Computed values

Crystal, Space group, Case, Method, Remark, Result, expt.
beta-Si3N4, -, "(0001) face, 5.9 Å film", vdW-DF, -, ionisation energy 6.17 eV, -
rhombohedral GaAs, #166, "(0001) face, 6.7 Å film", WC, doubtful: it includes the strain energy of another functional's geometry, E_surf 0.81 J/m^2, "GaAs (F-43m): surface energy = 0.76 J/m² ((110) face, fracture surface energy)"